{"compound": "As4O2SeS3", "space_group": "Cm", "method": "HSE06+D3", "mean distance from S to its nearest neighbour [Å]": 2.266, "mean distance from Se to its nearest neighbour [Å]": 2.364}
{"compound": "Sn2SiS4", "space_group": "Cm", "method": "hybrid DFT (HSE06)", "mean distance from S to its nearest neighbour [Å]": 2.126}